Relaxed structures from a DFT study of Al(CH3CH(CH2)CH3)3 adsorbed on Al-terminated RuAl(100) precovered with 1.2 dmbd per nm²

They can include metastable forms and reference structures, such as a clean host or a free molecule. Learned potentials proposed many of the starting structures, and made any amorphous part.

A slab (Al73C24H47Ru54), relaxed in rev-vdW-DF2 with the first 72 atoms held:
198
Lattice="12.6974 0 0 0 12.6974 0 0 0 30" pbc="T T F"
Al 0 0 6
Al 4.233 0 6
Al 8.465 0 6
Al 2.116 2.116 6
Al 6.349 2.116 6
Al 10.581 2.116 6
Al 0 4.233 6
Al 4.233 4.233 6
Al 8.465 4.233 6
Al 2.116 6.349 6
Al 6.349 6.349 6
Al 10.581 6.349 6
Al 0 8.465 6
Al 4.233 8.465 6
Al 8.465 8.465 6
Al 2.116 10.581 6
Al 6.349 10.581 6
Al 10.581 10.581 6
Ru 2.116 0 7.496
Ru 6.349 0 7.496
Ru 10.581 0 7.496
Ru 0 2.116 7.496
Ru 4.233 2.116 7.496
Ru 8.465 2.116 7.496
Ru 2.116 4.233 7.496
Ru 6.349 4.233 7.496
Ru 10.581 4.233 7.496
Ru 0 6.349 7.496
Ru 4.233 6.349 7.496
Ru 8.465 6.349 7.496
Ru 2.116 8.465 7.496
Ru 6.349 8.465 7.496
Ru 10.581 8.465 7.496
Ru 0 10.581 7.496
Ru 4.233 10.581 7.496
Ru 8.465 10.581 7.496
Al 0 0 8.993
Al 4.233 0 8.993
Al 8.465 0 8.993
Al 2.116 2.116 8.993
Al 6.349 2.116 8.993
Al 10.581 2.116 8.993
Al 0 4.233 8.993
Al 4.233 4.233 8.993
Al 8.465 4.233 8.993
Al 2.116 6.349 8.993
Al 6.349 6.349 8.993
Al 10.581 6.349 8.993
Al 0 8.465 8.993
Al 4.233 8.465 8.993
Al 8.465 8.465 8.993
Al 2.116 10.581 8.993
Al 6.349 10.581 8.993
Al 10.581 10.581 8.993
Ru 2.116 0 10.489
Ru 6.349 0 10.489
Ru 10.581 0 10.489
Ru 0 2.116 10.489
Ru 4.233 2.116 10.489
Ru 8.465 2.116 10.489
Ru 2.116 4.233 10.489
Ru 6.349 4.233 10.489
Ru 10.581 4.233 10.489
Ru 0 6.349 10.489
Ru 4.233 6.349 10.489
Ru 8.465 6.349 10.489
Ru 2.116 8.465 10.489
Ru 6.349 8.465 10.489
Ru 10.581 8.465 10.489
Ru 0 10.581 10.489
Ru 4.233 10.581 10.489
Ru 8.465 10.581 10.489
Al 2.128 6.347 11.949
Al 0.007 0.002 11.975
Al 4.233 0.009 11.973
Al 2.117 2.114 11.965
Al 6.338 2.113 11.958
Al 10.592 2.118 11.958
Al 4.226 4.228 11.97
Al 8.469 4.236 11.953
Al 12.694 4.224 11.97
Al 6.354 6.352 11.96
Al 10.574 6.351 11.961
Al 0.002 8.473 11.976
Al 4.229 8.462 11.974
Al 8.466 8.465 11.962
Al 2.103 10.585 11.953
Al 6.356 10.58 11.961
Al 10.579 10.577 11.963
Al 8.461 12.694 11.953
Ru 2.146 0.008 13.531
Ru 10.58 0.001 13.527
Ru 8.466 2.116 13.505
Ru 2.084 4.224 13.519
Ru 6.35 4.232 13.524
Ru 10.604 4.247 13.527
Ru 8.483 6.346 13.528
Ru 4.245 6.386 13.534
Ru 12.691 6.351 13.466
Ru 10.607 8.449 13.535
Ru 2.116 8.467 13.52
Ru 6.325 8.481 13.529
Ru 12.688 10.547 13.549
Ru 4.24 10.582 13.467
Ru 8.446 10.584 13.528
Ru 6.326 12.68 13.527
Ru 4.228 2.08 13.567
Ru 0.004 2.151 13.563
Al 4.208 4.241 14.734
Al 2.109 6.351 14.711
Al 8.464 8.464 14.74
Al 2.13 10.579 14.727
Al 8.444 0.002 14.756
Al 2.118 2.117 14.812
Al 6.35 2.099 14.762
Al 10.582 2.133 14.765
Al 8.483 4.231 14.755
Al 6.359 6.365 14.767
Al 10.566 10.565 14.768
Al 0.022 12.693 14.753
Al 10.623 6.349 14.873
Al 6.307 10.577 14.882
Al 12.684 4.313 15.01
Al 0.019 8.393 15.012
Al 4.217 8.533 15.01
Al 4.247 12.621 15.028
H 1.46 2.59 16.995
H 3.292 4.787 17.015
C 12.51 4.828 17.029
C 12.611 7.903 17.045
C 4.348 9.028 17.03
C 4.425 12.108 17.031
H 10.063 3.967 17.34
H 0.772 5.326 17.274
C 11.335 5.714 17.283
C 11.402 7.104 17.328
H 0.854 7.367 17.26
H 3.41 9.558 17.267
C 5.557 9.84 17.304
C 5.602 11.233 17.285
H 3.473 11.621 17.306
H 6.863 0.289 17.37
H 6.727 8.026 17.381
H 10.244 8.925 17.413
H 5.183 3.03 17.495
H 1.203 0.186 17.601
H 4.519 0.334 17.628
H 12.405 3.902 17.62
H 5.487 5.531 17.646
H 9.161 5.477 17.601
H 9.252 7.464 17.646
H 4.375 8.093 17.613
H 12.605 8.841 17.625
H 7.709 9.492 17.623
H 7.774 11.479 17.624
H 11.88 1.633 17.654
H 2.945 1.913 17.689
C 10.117 4.97 17.796
C 10.235 7.912 17.846
C 6.729 9.038 17.821
C 6.812 11.977 17.812
C 1.905 2.199 17.944
C 3.418 5.083 18.083
H 3.1 6.143 18.119
C 1.124 0.959 18.398
C 5.419 3.546 18.443
C 4.916 4.992 18.437
C 12.331 1.256 18.587
H 6.511 3.5 18.589
H 11.779 0.348 18.881
H 10.199 4.823 18.888
H 10.329 8.026 18.943
H 6.637 8.912 18.916
H 6.717 12.111 18.905
Al 2.097 3.892 18.994
H 4.951 2.968 19.262
H 12.172 2.015 19.371
H 2.799 0.124 19.525
C 1.732 0.357 19.668
H 12.413 6.009 19.681
C 5.238 5.676 19.766
H 4.899 6.723 19.772
H 6.322 5.665 19.962
H 1.219 12.123 19.952
H 2.11 6.813 20.192
H 1.646 1.06 20.514
H 4.741 5.16 20.604
C 12.283 5.822 20.76
C 1.447 4.107 20.859
H 11.541 5.016 20.878
H 0.696 3.32 21.049
H 11.864 6.737 21.209
C 1.922 6.591 21.256
C 0.918 5.447 21.409
H 2.332 3.8 21.459
H 2.888 6.348 21.723
H 1.542 7.512 21.724
H 0.732 5.319 22.493

A slab (Al73C24H47Ru54), relaxed in rev-vdW-DF2 with the first 72 atoms held:
198
Lattice="12.6974 0 0 0 12.6974 0 0 0 30" pbc="T T F"
Al 0 0 6
Al 4.233 0 6
Al 8.465 0 6
Al 2.116 2.116 6
Al 6.349 2.116 6
Al 10.581 2.116 6
Al 0 4.233 6
Al 4.233 4.233 6
Al 8.465 4.233 6
Al 2.116 6.349 6
Al 6.349 6.349 6
Al 10.581 6.349 6
Al 0 8.465 6
Al 4.233 8.465 6
Al 8.465 8.465 6
Al 2.116 10.581 6
Al 6.349 10.581 6
Al 10.581 10.581 6
Ru 2.116 0 7.496
Ru 6.349 0 7.496
Ru 10.581 0 7.496
Ru 0 2.116 7.496
Ru 4.233 2.116 7.496
Ru 8.465 2.116 7.496
Ru 2.116 4.233 7.496
Ru 6.349 4.233 7.496
Ru 10.581 4.233 7.496
Ru 0 6.349 7.496
Ru 4.233 6.349 7.496
Ru 8.465 6.349 7.496
Ru 2.116 8.465 7.496
Ru 6.349 8.465 7.496
Ru 10.581 8.465 7.496
Ru 0 10.581 7.496
Ru 4.233 10.581 7.496
Ru 8.465 10.581 7.496
Al 0 0 8.993
Al 4.233 0 8.993
Al 8.465 0 8.993
Al 2.116 2.116 8.993
Al 6.349 2.116 8.993
Al 10.581 2.116 8.993
Al 0 4.233 8.993
Al 4.233 4.233 8.993
Al 8.465 4.233 8.993
Al 2.116 6.349 8.993
Al 6.349 6.349 8.993
Al 10.581 6.349 8.993
Al 0 8.465 8.993
Al 4.233 8.465 8.993
Al 8.465 8.465 8.993
Al 2.116 10.581 8.993
Al 6.349 10.581 8.993
Al 10.581 10.581 8.993
Ru 2.116 0 10.489
Ru 6.349 0 10.489
Ru 10.581 0 10.489
Ru 0 2.116 10.489
Ru 4.233 2.116 10.489
Ru 8.465 2.116 10.489
Ru 2.116 4.233 10.489
Ru 6.349 4.233 10.489
Ru 10.581 4.233 10.489
Ru 0 6.349 10.489
Ru 4.233 6.349 10.489
Ru 8.465 6.349 10.489
Ru 2.116 8.465 10.489
Ru 6.349 8.465 10.489
Ru 10.581 8.465 10.489
Ru 0 10.581 10.489
Ru 4.233 10.581 10.489
Ru 8.465 10.581 10.489
Al 2.128 6.348 11.949
Al 0.007 0.003 11.975
Al 4.233 0.009 11.973
Al 2.116 2.114 11.965
Al 6.338 2.113 11.958
Al 10.592 2.118 11.959
Al 4.227 4.228 11.969
Al 8.47 4.236 11.953
Al 12.694 4.224 11.97
Al 6.354 6.352 11.96
Al 10.574 6.35 11.962
Al 0.003 8.472 11.976
Al 4.23 8.462 11.974
Al 8.467 8.465 11.962
Al 2.104 10.585 11.954
Al 6.356 10.58 11.961
Al 10.58 10.577 11.963
Al 8.461 12.694 11.953
Ru 2.147 0.008 13.533
Ru 10.581 0.001 13.527
Ru 8.466 2.116 13.505
Ru 2.084 4.224 13.519
Ru 6.351 4.232 13.523
Ru 10.605 4.248 13.528
Ru 8.484 6.346 13.529
Ru 4.246 6.386 13.534
Ru 12.691 6.35 13.466
Ru 10.607 8.449 13.536
Ru 2.118 8.467 13.521
Ru 6.326 8.481 13.529
Ru 12.688 10.548 13.549
Ru 4.241 10.582 13.467
Ru 8.447 10.584 13.527
Ru 6.327 12.68 13.526
Ru 4.228 2.08 13.566
Ru 0.005 2.151 13.564
Al 4.209 4.241 14.731
Al 2.11 6.352 14.712
Al 8.465 8.465 14.74
Al 2.131 10.579 14.727
Al 8.445 0.002 14.755
Al 2.119 2.118 14.814
Al 6.35 2.099 14.76
Al 10.583 2.133 14.765
Al 8.483 4.231 14.756
Al 6.36 6.364 14.767
Al 10.567 10.565 14.767
Al 0.023 12.693 14.753
Al 10.624 6.349 14.875
Al 6.309 10.577 14.881
Al 12.686 4.313 15.012
Al 0.02 8.393 15.012
Al 4.22 8.534 15.011
Al 4.249 12.621 15.027
H 1.496 2.608 17.003
C 12.521 4.826 17.032
H 3.283 4.873 17.03
C 12.613 7.902 17.042
C 4.358 9.033 17.03
C 4.433 12.112 17.03
H 0.784 5.326 17.273
C 11.346 5.709 17.29
C 11.406 7.1 17.328
H 0.858 7.369 17.256
H 3.42 9.563 17.269
C 5.567 9.845 17.301
C 5.612 11.238 17.282
H 3.483 11.624 17.31
H 6.871 0.294 17.366
H 5.188 3.086 17.45
H 10.079 3.959 17.353
H 6.736 8.031 17.381
H 10.244 8.916 17.413
H 1.311 0.187 17.624
H 4.528 0.339 17.624
H 11.953 1.585 17.643
H 12.423 3.9 17.624
H 9.174 5.467 17.619
H 5.488 5.589 17.604
H 4.386 8.098 17.614
H 12.606 8.839 17.623
H 7.721 9.497 17.612
H 7.784 11.485 17.618
H 3.002 1.955 17.674
H 9.257 7.453 17.65
C 10.133 4.962 17.808
C 10.239 7.904 17.849
C 6.741 9.044 17.816
C 6.822 11.983 17.807
C 1.961 2.221 17.944
C 3.435 5.135 18.104
H 3.111 6.19 18.183
C 1.208 0.969 18.41
C 5.452 3.599 18.391
C 4.944 5.043 18.41
H 6.549 3.558 18.498
C 12.407 1.23 18.585
H 11.875 0.313 18.887
H 10.222 4.816 18.901
H 10.335 8.02 18.944
H 6.654 8.924 18.913
H 6.728 12.116 18.901
Al 2.138 3.91 19.005
H 5.016 3.015 19.223
H 12.222 1.996 19.358
H 2.896 0.196 19.561
C 1.822 0.4 19.692
C 5.31 5.717 19.733
H 12.678 6.198 19.651
H 4.973 6.765 19.758
H 6.4 5.704 19.891
H 1.334 12.153 19.982
H 2.393 6.757 20.4
H 1.707 1.108 20.53
H 4.841 5.196 20.583
H 11.629 5.241 20.725
C 12.447 5.977 20.707
C 1.44 4.096 20.855
H 0.624 3.359 20.976
H 12.076 6.907 21.168
C 0.985 5.449 21.437
C 2.097 6.498 21.43
H 2.269 3.697 21.48
H 1.765 7.426 21.922
H 2.995 6.14 21.957
H 0.697 5.284 22.494

A slab (Al73C24H47Ru54), relaxed in rev-vdW-DF2 with the first 72 atoms held:
198
Lattice="12.6974 0 0 0 12.6974 0 0 0 30" pbc="T T F"
Al 0 0 6
Al 4.233 0 6
Al 8.465 0 6
Al 2.116 2.116 6
Al 6.349 2.116 6
Al 10.581 2.116 6
Al 0 4.233 6
Al 4.233 4.233 6
Al 8.465 4.233 6
Al 2.116 6.349 6
Al 6.349 6.349 6
Al 10.581 6.349 6
Al 0 8.465 6
Al 4.233 8.465 6
Al 8.465 8.465 6
Al 2.116 10.581 6
Al 6.349 10.581 6
Al 10.581 10.581 6
Ru 2.116 0 7.496
Ru 6.349 0 7.496
Ru 10.581 0 7.496
Ru 0 2.116 7.496
Ru 4.233 2.116 7.496
Ru 8.465 2.116 7.496
Ru 2.116 4.233 7.496
Ru 6.349 4.233 7.496
Ru 10.581 4.233 7.496
Ru 0 6.349 7.496
Ru 4.233 6.349 7.496
Ru 8.465 6.349 7.496
Ru 2.116 8.465 7.496
Ru 6.349 8.465 7.496
Ru 10.581 8.465 7.496
Ru 0 10.581 7.496
Ru 4.233 10.581 7.496
Ru 8.465 10.581 7.496
Al 0 0 8.993
Al 4.233 0 8.993
Al 8.465 0 8.993
Al 2.116 2.116 8.993
Al 6.349 2.116 8.993
Al 10.581 2.116 8.993
Al 0 4.233 8.993
Al 4.233 4.233 8.993
Al 8.465 4.233 8.993
Al 2.116 6.349 8.993
Al 6.349 6.349 8.993
Al 10.581 6.349 8.993
Al 0 8.465 8.993
Al 4.233 8.465 8.993
Al 8.465 8.465 8.993
Al 2.116 10.581 8.993
Al 6.349 10.581 8.993
Al 10.581 10.581 8.993
Ru 2.116 0 10.489
Ru 6.349 0 10.489
Ru 10.581 0 10.489
Ru 0 2.116 10.489
Ru 4.233 2.116 10.489
Ru 8.465 2.116 10.489
Ru 2.116 4.233 10.489
Ru 6.349 4.233 10.489
Ru 10.581 4.233 10.489
Ru 0 6.349 10.489
Ru 4.233 6.349 10.489
Ru 8.465 6.349 10.489
Ru 2.116 8.465 10.489
Ru 6.349 8.465 10.489
Ru 10.581 8.465 10.489
Ru 0 10.581 10.489
Ru 4.233 10.581 10.489
Ru 8.465 10.581 10.489
Al 10.575 2.117 11.942
Al 6.351 6.342 11.945
Al 2.126 2.115 11.963
Al 6.335 2.104 11.959
Al 0.003 4.242 11.968
Al 4.226 4.233 11.959
Al 8.473 4.241 11.952
Al 2.108 6.354 11.963
Al 10.589 6.357 11.962
Al 0.002 8.467 11.99
Al 4.226 8.467 11.97
Al 8.476 8.465 11.97
Al 2.113 10.579 11.969
Al 6.349 10.591 11.963
Al 10.586 10.571 11.965
Al 0.003 12.69 11.969
Al 4.229 12.695 11.967
Al 8.466 12.688 11.958
Ru 2.087 0.018 13.528
Ru 0.005 2.119 13.472
Ru 8.453 2.114 13.503
Ru 2.093 4.22 13.517
Ru 6.348 4.222 13.511
Ru 10.613 4.24 13.518
Ru 4.232 6.378 13.518
Ru 8.473 6.376 13.523
Ru 6.354 8.472 13.469
Ru 4.252 10.552 13.524
Ru 8.45 10.556 13.52
Ru 6.349 12.677 13.549
Ru 10.609 12.694 13.517
Ru 4.215 2.116 13.552
Ru 12.694 6.318 13.556
Ru 2.155 8.466 13.56
Ru 10.552 8.46 13.56
Ru 0.001 10.619 13.561
Al 10.587 2.12 14.708
Al 8.486 4.249 14.727
Al 4.215 4.259 14.745
Al 6.354 6.361 14.715
Al 4.207 12.671 14.747
Al 8.491 12.68 14.745
Al 6.343 2.105 14.779
Al 2.12 6.334 14.768
Al 10.576 6.342 14.807
Al 0.004 8.468 14.755
Al 2.135 10.598 14.765
Al 10.564 10.583 14.771
Al 2.074 2.123 14.872
Al 6.355 10.538 14.884
Al 0.002 0.081 15.025
Al 0.014 4.166 15.003
Al 4.317 8.471 15.027
Al 8.403 8.471 15.015
C 0.079 0.62 17.046
H 9.523 3.377 17.016
C 0.195 3.698 17.03
H 11.106 5.821 17.021
C 4.872 8.58 17.03
C 7.953 8.624 17.03
H 11.836 1.166 17.23
H 5.402 7.635 17.243
C 1.289 1.421 17.33
C 1.361 2.81 17.29
H 11.93 3.206 17.278
H 2.658 4.54 17.331
H 7.463 7.675 17.308
C 5.707 9.78 17.302
C 7.098 9.804 17.302
H 3.908 10.939 17.401
H 8.865 11.049 17.38
H 7.508 5.045 17.471
H 2.373 12.277 17.487
H 3.437 1.002 17.588
H 7.377 2.528 17.583
H 3.535 3.017 17.609
H 0.303 4.636 17.598
H 0.628 6.934 17.649
H 8.899 8.705 17.588
H 5.363 11.937 17.622
H 7.362 11.974 17.624
H 11.202 8.215 17.73
H 3.959 8.605 17.651
H 0.069 12.398 17.656
C 2.587 3.542 17.795
H 9.598 6.369 17.771
C 4.919 10.953 17.831
C 7.854 11.009 17.819
C 2.445 0.611 17.858
C 10.658 6.142 17.996
C 9.396 3.105 18.089
H 9.785 2.072 18.167
C 7.885 3.094 18.398
C 7.286 4.502 18.407
H 6.19 4.474 18.521
C 11.363 7.415 18.486
C 0.18 7.228 18.614
H 2.505 3.701 18.886
H 0.67 8.161 18.938
H 4.806 10.866 18.928
H 7.985 10.921 18.914
H 2.396 0.566 18.962
Al 10.62 4.405 18.997
H 7.691 5.102 19.242
H 0.426 6.446 19.353
H 7.968 1.343 19.703
H 0.401 2.396 19.715
C 7.57 2.37 19.707
H 9.667 8.05 19.71
C 10.756 7.91 19.802
H 6.482 2.316 19.876
H 11.196 8.873 20.105
H 10.747 1.491 20.251
H 8.016 2.897 20.567
H 10.936 7.188 20.615
C 0.525 2.6 20.792
H 1.236 3.435 20.899
C 11.293 4.237 20.858
H 12.017 5.056 21.025
H 0.979 1.708 21.252
C 10.92 1.747 21.309
C 11.877 2.933 21.436
H 10.403 4.527 21.459
H 11.336 0.854 21.802
H 9.944 1.961 21.768
H 12.06 3.092 22.517

A slab (Al73C24H47Ru54), relaxed in rev-vdW-DF2 with the first 72 atoms held:
198
Lattice="12.6974 0 0 0 12.6974 0 0 0 30" pbc="T T F"
Al 0 0 6
Al 4.233 0 6
Al 8.465 0 6
Al 2.116 2.116 6
Al 6.349 2.116 6
Al 10.581 2.116 6
Al 0 4.233 6
Al 4.233 4.233 6
Al 8.465 4.233 6
Al 2.116 6.349 6
Al 6.349 6.349 6
Al 10.581 6.349 6
Al 0 8.465 6
Al 4.233 8.465 6
Al 8.465 8.465 6
Al 2.116 10.581 6
Al 6.349 10.581 6
Al 10.581 10.581 6
Ru 2.116 0 7.496
Ru 6.349 0 7.496
Ru 10.581 0 7.496
Ru 0 2.116 7.496
Ru 4.233 2.116 7.496
Ru 8.465 2.116 7.496
Ru 2.116 4.233 7.496
Ru 6.349 4.233 7.496
Ru 10.581 4.233 7.496
Ru 0 6.349 7.496
Ru 4.233 6.349 7.496
Ru 8.465 6.349 7.496
Ru 2.116 8.465 7.496
Ru 6.349 8.465 7.496
Ru 10.581 8.465 7.496
Ru 0 10.581 7.496
Ru 4.233 10.581 7.496
Ru 8.465 10.581 7.496
Al 0 0 8.993
Al 4.233 0 8.993
Al 8.465 0 8.993
Al 2.116 2.116 8.993
Al 6.349 2.116 8.993
Al 10.581 2.116 8.993
Al 0 4.233 8.993
Al 4.233 4.233 8.993
Al 8.465 4.233 8.993
Al 2.116 6.349 8.993
Al 6.349 6.349 8.993
Al 10.581 6.349 8.993
Al 0 8.465 8.993
Al 4.233 8.465 8.993
Al 8.465 8.465 8.993
Al 2.116 10.581 8.993
Al 6.349 10.581 8.993
Al 10.581 10.581 8.993
Ru 2.116 0 10.489
Ru 6.349 0 10.489
Ru 10.581 0 10.489
Ru 0 2.116 10.489
Ru 4.233 2.116 10.489
Ru 8.465 2.116 10.489
Ru 2.116 4.233 10.489
Ru 6.349 4.233 10.489
Ru 10.581 4.233 10.489
Ru 0 6.349 10.489
Ru 4.233 6.349 10.489
Ru 8.465 6.349 10.489
Ru 2.116 8.465 10.489
Ru 6.349 8.465 10.489
Ru 10.581 8.465 10.489
Ru 0 10.581 10.489
Ru 4.233 10.581 10.489
Ru 8.465 10.581 10.489
Al 6.351 2.123 11.944
Al 12.695 4.226 11.94
Al 8.476 0.001 11.973
Al 2.119 2.111 11.955
Al 10.578 2.113 11.959
Al 4.234 4.237 11.957
Al 8.466 4.234 11.96
Al 10.569 6.349 11.971
Al 2.128 6.351 11.97
Al 6.348 6.361 11.973
Al 0.002 8.475 11.96
Al 4.23 8.464 11.968
Al 8.465 8.463 11.966
Al 2.117 10.581 11.968
Al 6.348 10.573 11.96
Al 10.581 10.584 11.967
Al -0.001 12.682 11.974
Al 4.222 12.696 11.971
Ru 0.001 2.102 13.492
Ru 4.228 2.093 13.517
Ru 8.472 2.092 13.527
Ru 6.351 4.244 13.503
Ru 2.124 4.254 13.51
Ru 10.573 4.254 13.52
Ru 0.001 6.355 13.464
Ru 2.098 8.434 13.531
Ru 10.599 8.438 13.521
Ru 6.347 8.487 13.533
Ru 0.001 10.56 13.537
Ru 4.25 10.61 13.525
Ru 8.446 10.61 13.522
Ru 6.348 12.692 13.467
Ru 2.15 0.001 13.571
Ru 10.548 0.002 13.576
Ru 4.198 6.347 13.573
Ru 8.496 6.346 13.572
Al 6.35 2.108 14.711
Al 0.001 4.239 14.693
Al 2.111 2.141 14.764
Al 10.588 2.138 14.776
Al 4.235 4.207 14.769
Al 8.463 4.207 14.781
Al 6.347 6.363 14.762
Al 4.216 8.49 14.757
Al 8.481 8.488 14.75
Al 2.133 10.556 14.757
Al 10.563 10.559 14.755
Al 0.001 12.686 14.768
Al 12.695 8.418 14.875
Al 6.349 10.627 14.877
Al 4.303 0.002 15.017
Al 8.391 0 15.022
Al 2.042 6.34 15.018
Al 10.653 6.348 15.006
H 11.359 2.991 16.941
H 8.857 4.791 17.049
C 1.528 6.361 17.035
C 11.135 6.451 17.026
C 4.798 12.627 17.035
C 7.881 12.585 17.035
H 12.406 0.77 17.215
H 5.317 0.881 17.243
H 0.991 5.411 17.203
H 7.38 0.842 17.276
H 10.156 1.724 17.272
H 8.212 3.146 17.255
H 11.615 5.479 17.257
C 12.024 7.607 17.327
C 5.625 11.436 17.327
C 7.014 11.408 17.312
H 6.37 4.676 17.411
C 0.714 7.554 17.355
H 10.277 8.851 17.444
H 8.764 10.167 17.361
H 3.823 10.278 17.413
H 2.544 8.661 17.527
H 2.452 6.346 17.638
H 10.204 6.535 17.614
H 5.277 9.276 17.633
H 11.779 9.779 17.647
H 8.8 12.52 17.642
H 3.865 12.607 17.623
C 10.988 2.3 17.737
H 7.275 9.245 17.674
H 1.108 9.704 17.657
H 1.004 2.815 17.834
C 8.402 4.097 17.799
C 7.772 10.211 17.836
C 4.833 10.26 17.846
C 1.514 8.711 17.903
C 11.291 8.816 17.865
H 7.643 6.752 17.974
C 12.115 1.343 18.131
C 7.063 4.671 18.28
C 0.67 2.086 18.593
H 1.502 1.388 18.778
C 7.191 6.118 18.756
H 10.782 12.442 18.798
Al 9.988 3.58 18.903
H 4.716 10.34 18.943
H 7.942 10.319 18.925
H 6.327 2.74 18.996
H 6.205 6.541 19.006
H 1.566 8.641 19.006
H 11.184 8.742 18.963
C 11.656 0.309 19.161
C 6.43 3.779 19.35
H 12.458 12.283 19.38
H 0.478 2.64 19.525
H 12.416 5.474 19.499
H 5.428 4.14 19.63
H 7.825 6.187 19.654
H 10.124 6.637 19.942
H 11.374 0.795 20.11
H 7.048 3.764 20.265
C 12.511 5.375 20.594
C 10.408 3.946 20.811
H 0.459 4.507 20.801
H 0.337 6.274 20.957
C 10.298 6.481 21.02
H 10.999 3.07 21.142
C 11.141 5.23 21.259
H 9.449 3.877 21.36
H 10.806 7.379 21.406
H 9.317 6.409 21.516
H 11.311 5.153 22.351

A slab (Al73C24H47Ru54), relaxed in rev-vdW-DF2 with the first 72 atoms held:
198
Lattice="12.6974 0 0 0 12.6974 0 0 0 30" pbc="T T F"
Al 0 0 6
Al 4.233 0 6
Al 8.465 0 6
Al 2.116 2.116 6
Al 6.349 2.116 6
Al 10.581 2.116 6
Al 0 4.233 6
Al 4.233 4.233 6
Al 8.465 4.233 6
Al 2.116 6.349 6
Al 6.349 6.349 6
Al 10.581 6.349 6
Al 0 8.465 6
Al 4.233 8.465 6
Al 8.465 8.465 6
Al 2.116 10.581 6
Al 6.349 10.581 6
Al 10.581 10.581 6
Ru 2.116 0 7.496
Ru 6.349 0 7.496
Ru 10.581 0 7.496
Ru 0 2.116 7.496
Ru 4.233 2.116 7.496
Ru 8.465 2.116 7.496
Ru 2.116 4.233 7.496
Ru 6.349 4.233 7.496
Ru 10.581 4.233 7.496
Ru 0 6.349 7.496
Ru 4.233 6.349 7.496
Ru 8.465 6.349 7.496
Ru 2.116 8.465 7.496
Ru 6.349 8.465 7.496
Ru 10.581 8.465 7.496
Ru 0 10.581 7.496
Ru 4.233 10.581 7.496
Ru 8.465 10.581 7.496
Al 0 0 8.993
Al 4.233 0 8.993
Al 8.465 0 8.993
Al 2.116 2.116 8.993
Al 6.349 2.116 8.993
Al 10.581 2.116 8.993
Al 0 4.233 8.993
Al 4.233 4.233 8.993
Al 8.465 4.233 8.993
Al 2.116 6.349 8.993
Al 6.349 6.349 8.993
Al 10.581 6.349 8.993
Al 0 8.465 8.993
Al 4.233 8.465 8.993
Al 8.465 8.465 8.993
Al 2.116 10.581 8.993
Al 6.349 10.581 8.993
Al 10.581 10.581 8.993
Ru 2.116 0 10.489
Ru 6.349 0 10.489
Ru 10.581 0 10.489
Ru 0 2.116 10.489
Ru 4.233 2.116 10.489
Ru 8.465 2.116 10.489
Ru 2.116 4.233 10.489
Ru 6.349 4.233 10.489
Ru 10.581 4.233 10.489
Ru 0 6.349 10.489
Ru 4.233 6.349 10.489
Ru 8.465 6.349 10.489
Ru 2.116 8.465 10.489
Ru 6.349 8.465 10.489
Ru 10.581 8.465 10.489
Ru 0 10.581 10.489
Ru 4.233 10.581 10.489
Ru 8.465 10.581 10.489
Al 2.119 10.572 11.95
Al 8.466 0.002 11.969
Al 12.689 0.004 11.97
Al 2.114 2.13 11.966
Al 6.348 2.115 11.961
Al 10.585 2.11 11.959
Al 0 4.234 11.963
Al 4.23 4.221 11.951
Al 8.466 4.243 11.956
Al 2.106 6.338 11.974
Al 10.579 6.35 11.972
Al 6.358 6.352 11.972
Al 4.237 8.479 11.965
Al 8.462 8.455 11.96
Al 12.696 8.464 11.959
Al 6.347 10.584 11.963
Al 10.58 10.589 11.955
Al 4.242 12.687 11.976
Ru 2.116 0.008 13.471
Ru 0.014 2.091 13.521
Ru 4.219 2.082 13.507
Ru 8.466 2.119 13.511
Ru 2.112 4.243 13.535
Ru 10.577 4.239 13.518
Ru 6.354 4.266 13.52
Ru 4.232 6.357 13.471
Ru 2.131 8.432 13.499
Ru 6.335 8.442 13.521
Ru 10.578 8.465 13.517
Ru 4.237 10.593 13.537
Ru 8.468 10.584 13.509
Ru 12.69 10.616 13.518
Ru 6.319 0.001 13.572
Ru 10.616 0.001 13.575
Ru 0.028 6.349 13.567
Ru 8.43 6.35 13.582
Al 4.232 4.223 14.706
Al 0.022 8.492 14.742
Al 2.114 10.57 14.702
Al 8.465 0.004 14.766
Al 6.331 2.144 14.753
Al 10.598 2.126 14.764
Al 0.003 4.21 14.762
Al 8.456 4.226 14.782
Al 10.582 6.355 14.783
Al 8.448 8.474 14.772
Al 6.346 10.557 14.763
Al 10.585 10.575 14.781
Al 2.124 2.101 14.864
Al 4.224 8.451 14.863
Al 0.089 0.018 15.032
Al 4.156 0 15.02
Al 2.185 6.352 15.013
Al 6.258 6.371 15.035
C 0.604 0.197 17.036
C 3.683 0.171 17.035
C 2.648 6.542 17.027
C 5.726 6.566 17.035
C 1.464 1.389 17.281
C 2.857 1.373 17.296
H 4.641 2.591 17.33
H 12.403 2.635 17.312
H 3.17 5.613 17.308
H 5.221 5.624 17.31
H 9.872 5.935 17.297
H 11.486 6.694 17.255
C 3.476 7.746 17.281
C 4.87 7.762 17.274
H 9.36 8.237 17.304
H 1.68 8.949 17.34
H 1.106 11.95 17.307
H 3.152 11.939 17.297
H 6.644 8.994 17.36
H 4.62 0.213 17.616
H 12.375 0.272 17.633
H 3.163 3.53 17.648
H 1.206 3.558 17.583
H 1.706 6.6 17.599
H 6.647 6.644 17.635
H 11.668 9.104 17.599
H 3.164 9.909 17.552
H 5.146 9.936 17.57
H 10.086 2.937 17.689
C 0.704 2.598 17.779
C 3.646 2.557 17.805
C 2.694 8.942 17.774
C 5.627 8.97 17.786
H 8.906 1.632 17.945
C 10.585 6.55 17.887
H 8.213 4.679 17.987
C 9.938 7.915 18.203
H 7.046 3.37 18.265
C 9.597 2.315 18.466
C 10.985 8.999 18.46
H 10.509 9.979 18.63
C 7.78 4.025 18.764
H 3.815 2.446 18.893
H 0.551 2.518 18.872
H 2.574 8.883 18.872
H 5.74 8.897 18.884
H 10.378 1.71 18.952
H 8.185 7.053 19.199
H 11.597 8.764 19.345
H 0.91 5.025 19.355
Al 11.106 5.365 19.415
C 8.946 7.829 19.367
C 8.862 3.206 19.468
H 7.229 4.668 19.468
H 8.426 8.787 19.522
H 0.714 7.509 19.709
C 0.25 5.445 20.14
H 2.888 6.362 20.07
H 8.344 2.534 20.181
C 9.85 4.08 20.264
H 9.47 7.589 20.311
C 0.809 6.814 20.565
H 10.491 3.421 20.881
C 2.297 6.731 20.922
H 0.333 4.741 20.992
H 9.282 4.684 21.003
H 2.7 7.715 21.216
H 11.638 7.512 21.484
C 0.009 7.394 21.735
H 2.45 6.039 21.767
H 0.387 8.382 22.038
H 0.069 6.726 22.61
